When a film of cubic ScPt$_3$(110) on tetragonal ZnSnAs$_2$(110) is calculated with r2SCAN+rVV10 with HSE06 band edges (remark: this method failed a lab check: a barrier's change between two metals on one substrate), the barrier height Φ$_{Bn}$ is 0.225 eV and the barrier height Φ$_{Bp}$ is 0.418 eV.

When the cubic BaO(100)/orthorhombic Ca$_2$SnO$_4$(010) interface is calculated with r2SCAN+rVV10, the work of separation W$_{sep}$ is 1.25 J/m², the shortest nearest-neighbor distance across the interface is 2.05 Å and the interfacial dipole shift is -2.48 eV.

When the tetragonal AgGaS$_2$(110)/cubic Si(110) interface is calculated with r2SCAN+rVV10, the work of separation W$_{sep}$ is 1.65 J/m², the shortest nearest-neighbor distance across the interface is 2.17 Å and the interfacial dipole shift is -0.191 eV.

When Fm-3m RbCl(100) on I-42d CuGaSe2(110), fit 2 is calculated with r2SCAN+rVV10 with HSE06 band edges, the valence band offset E$_v$(film) − E$_v$(substrate) is -2.48 eV and the conduction band offset E$_c$(film) − E$_c$(substrate) is 2.45 eV.

When rhombohedral KTbS$_2$(10-14) grown on hexagonal MoSe$_2$(0001) is calculated with r2SCAN+rVV10 with HSE06 band edges (remark: 4f levels left out), the valence band offset E$_v$(film) − E$_v$(substrate) is -0.193 eV and the conduction band offset E$_c$(film) − E$_c$(substrate) is 1.55 eV.

We ran r2SCAN+rVV10 on the TiSi$_2$(111) [Fddd]/tetragonal SnO$_2$(110) interface and found that its shortest nearest-neighbor distance across the interface is 1.72 Å and its interfacial dipole shift is -1.43 eV.

When the rhombohedral Sb(0001)/orthorhombic K$_2$PtS$_2$(001) interface is calculated with r2SCAN+rVV10, the shortest nearest-neighbor distance across the interface is 3.50 Å and the interfacial dipole shift is 1.94 eV.

We ran r2SCAN+rVV10 with HSE06 band edges on Pm-3m YZn(110) on Fm-3m BaO(100), fit 2 (remark: this method failed a lab check: a barrier's change between two metals on one substrate) and found that its barrier height Φ$_{Bn}$ is 0.00292 eV and its barrier height Φ$_{Bp}$ is 3.22 eV.

When a Ti/Si(111) Schottky junction is calculated with DFT-r2SCAN, the energy per unit interface area is -1.70 J/m².

We ran DFT-r2SCAN on an amorphous SiO$_2$/HfO$_2$ stack with an oxide layer whose cations are 75% tin and 25% lithium (remark: a learned potential made the glass) and found that its shift in threshold voltage is -0.307 V, its added stack thickness Δt is 2.29 Å and its formation energy E$_f$ per cation (crystalline oxide reference) is 0.380 eV.

When Fm-3m GeTe(110) on I-42d CuInSe2(110) is calculated with r2SCAN+rVV10, the work of separation W$_{sep}$ is 0.654 J/m², the shortest nearest-neighbor distance across the interface is 2.75 Å and the interfacial dipole shift is -0.255 eV.

When a vertical MoTe$_2$/MoSeS heterostructure of monolayers is calculated with r2SCAN+rVV10 with HSE06 band edges (remark: this method failed a lab check: barrier for holes), the valence band offset E$_v$(bottom layer) − E$_v$(top layer) is -1.14 eV.

We ran r2SCAN+rVV10 on the hexagonal Pd$_2$Ge(10-10)/orthorhombic Ba$_3$GeO(010) interface and found that its shortest nearest-neighbor distance across the interface is 1.85 Å and its interfacial dipole shift is 2.30 eV.

We ran r2SCAN+rVV10 on Ga(010) bonded to WC-terminated W$_2$C(110) and found that its work of separation W$_{sep}$ is 3.00 J/m², its adhesion energy W$_{ad}$ (capped at twice the metal's surface energy) is 2.64 J/m², its wetting angle θ is 0 ° and its film–substrate separation is 1.22 Å.

When rhombohedral ScCl$_3$(0001) grown on hexagonal MoSe$_2$(0001) is calculated with r2SCAN+rVV10 with HSE06 band edges, the valence band offset E$_v$(film) − E$_v$(substrate) is -3.58 eV and the conduction band offset E$_c$(film) − E$_c$(substrate) is 0.172 eV.

When Fm-3m PrH2(111) on I41/amd TiO2(101) is calculated with r2SCAN+rVV10 (remark: this method failed a lab check: work of separation), the work of separation W$_{sep}$ is 1.61 J/m².

When tetragonal CsAgO(101) grown on cubic CsHgF$_3$(110) is calculated with r2SCAN+rVV10 with HSE06 band edges, the valence band offset E$_v$(film) − E$_v$(substrate) is 1.42 eV and the conduction band offset E$_c$(film) − E$_c$(substrate) is 1.82 eV.

When the cubic Cu(110)/rhombohedral Bi$_2$Se$_3$(0001) interface is calculated with r2SCAN+rVV10 (remark: this method failed a lab check: work of separation), the work of separation W$_{sep}$ is 1.14 J/m².

We ran r2SCAN+rVV10 with HSE06 band edges on a film of trigonal Sc$_2$C(0001) on cubic CaO(100) (remark: this method failed a lab check: a barrier's change between two metals on one substrate) and found that its barrier height Φ$_{Bn}$ is 0.861 eV and its barrier height Φ$_{Bp}$ is 4.45 eV.

We ran r2SCAN+rVV10 on Ca(OH)2 on MoTeS and found that its E$_b$ is 13.8 meV Å⁻², its interfacial distance is 2.32 Å and its dipole-induced potential step at the interface is -0.223 eV.

We ran r2SCAN+rVV10 on P21/c Pd7Se2(001) on P4/mmm CoPt(001) and found that its work of separation W$_{sep}$ is 3.35 J/m², its shortest nearest-neighbor distance across the interface is 2.41 Å and its contact potential difference Φ(film) − Φ(substrate) is 0.522 eV.

When a Ru$_2$Si/Si(110) Schottky junction, with In segregated at the interface is calculated with DFT-r2SCAN, the energy per unit interface area is -0.0811 J/m².

We ran r2SCAN+rVV10 with HSE06 band edges on a film of orthorhombic SrNbO$_3$(100) on cubic AlAs(110) (remark: this method failed a lab check: a barrier's change between two metals on one substrate) and found that its barrier height Φ$_{Bn}$ is 0.754 eV and its barrier height Φ$_{Bp}$ is 1.23 eV.

We ran r2SCAN+rVV10 on Pa-3 FeS2(100) on I4/mmm SrO2(001) and found that its work of separation W$_{sep}$ is 0.388 J/m², its shortest nearest-neighbor distance across the interface is 2.78 Å and its interfacial dipole shift is 0.127 eV.